Computed values

monoclinic Fe2CoNiB4 (iron cobalt nickel boride) (Pm), Al_B (next to 2 B, 2 Co, 3 Fe and 2 Ni), with 12.5% aluminum / DFT-LDA / density of states within about 0.4 eV of the Fermi level: 0.570 states/eV per atom / spin polarisation near the Fermi level: -26.44 % / net spin moment of the cell: 1.633 μB / largest spin moment on one atom: 0.610 μB
TlGaSeTe, sheet / PBE+D3(BJ) / density of states within about 0.4 eV of the Fermi level: 0.106 states/eV per atom
monoclinic TiPtPd2Si4 (titanium platinum palladium silicide) (Pm), Pd_Ti⁰, 32-atom supercell / GGA-PBE / density of states within about 0.4 eV of the Fermi level: 0.372 states/eV per atom
rhombohedral Hf3TiC2N2 (R3m), V_Hf⁰ (site 1 of 3), 32-atom supercell / r2SCAN meta-GGA / density of states within about 0.4 eV of the Fermi level: 0.166 states/eV per atom
tetragonal Zr2Ni intermetallic (I4/mcm), Zr_Ni⁰, 24-atom supercell / DFT-LDA / density of states within about 0.4 eV of the Fermi level: 1.084 states/eV per atom
cubic LuReNiAl intermetallic (F-43m), Ni_Lu⁰, 32-atom supercell / GGA-PBE / density of states within about 0.4 eV of the Fermi level: 0.802 states/eV per atom
trigonal Ge2SiC (P3m1) / r2SCAN meta-GGA / density of states within about 0.4 eV of the Fermi level: 0.130 states/eV per atom
orthorhombic Si3C2Ge (Pmm2), V_C⁰ (site 1 of 3), 24-atom supercell / GGA-PBEsol / density of states within about 0.4 eV of the Fermi level: 0.180 states/eV per atom
monoclinic VNbO4 (vanadium niobium oxide) (P2_1/c) / GGA-PBEsol / density of states within about 0.4 eV of the Fermi level: 0.443 states/eV per atom / spin polarisation near the Fermi level: 70.21 % / largest spin moment on one atom: 1.296 μB
tetragonal LiPt6Cd intermetallic (P4/mmm) / GGA-PBEsol / density of states within about 0.4 eV of the Fermi level: 0.719 states/eV per atom
SnSi5C4Ge2 (P3m1), neutral Si-on-Ge antisite (3-fold site), 36-atom cell / PBE+D3(BJ) / density of states within about 0.4 eV of the Fermi level: 0.163 states/eV per atom
hexagonal Fe6SnBi intermetallic (P-6m2) / GGA-PBE / density of states within about 0.4 eV of the Fermi level: 0.686 states/eV per atom / spin polarisation near the Fermi level: -9.76 % / largest spin moment on one atom: 2.380 μB
CsCl-type RuGa, V_Ru⁰, 32-atom supercell / r2SCAN meta-GGA / density of states within about 0.4 eV of the Fermi level: 0.692 states/eV per atom
A15 V3Si, Nb_V, 1 in every 24 substituted / r2SCAN+rVV10 / density of states within about 0.4 eV of the Fermi level: 1.136 states/eV per atom
rhombohedral VTaC2 (vanadium tantalum carbide) (R-3m) / DFT-LDA / density of states within about 0.4 eV of the Fermi level: 0.439 states/eV per atom
hexagonal TiMoSe4 (titanium molybdenum selenide) (P-6m2) / DFT-LDA / density of states within about 0.4 eV of the Fermi level: 0.295 states/eV per atom
tetragonal LaCu2Ge2 (lanthanum copper germanide) (I4/mmm) / GGA-PBE / density of states within about 0.4 eV of the Fermi level: 0.283 states/eV per atom
trigonal Al4N3P (P3m1), V_N⁰ (site 1 of 3), 32-atom supercell / GGA-PBE / density of states within about 0.4 eV of the Fermi level: 0.138 states/eV per atom
orthorhombic La3SeS2 (Immm) / GGA-PBE / density of states within about 0.4 eV of the Fermi level: 0.575 states/eV per atom / Drude plasma energy (mean over directions): 5.078 eV / resistivity times mean free path, ρλ (mean over directions): 12.79 10⁻¹⁶ Ω m² / energy of mixing from LaS and LaSe in the Fm-3m structure: 8.586 meV/atom
NbMoN2 (P63/mmc) / GGA-PBE / density of states within about 0.4 eV of the Fermi level: 0.319 states/eV per atom
tetragonal HfZrN2 (hafnium zirconium nitride) (P4/mmm), with +1% equibiaxial strain applied parallel to (001) / GGA-PBE / density of states within about 0.4 eV of the Fermi level: 0.308 states/eV per atom
tetragonal KIn4 intermetallic (I4/mmm) / r2SCAN meta-GGA / density of states within about 0.4 eV of the Fermi level: 0.323 states/eV per atom
orthorhombic Fe3CoNi8 intermetallic (Cmmm) / DFT-LDA / density of states within about 0.4 eV of the Fermi level: 0.816 states/eV per atom / spin polarisation near the Fermi level: -58.58 % / largest spin moment on one atom: 2.998 μB
pyrite-type NiS2 (Pa-3) / GGA-PBE / density of states within about 0.4 eV of the Fermi level: 0.721 states/eV per atom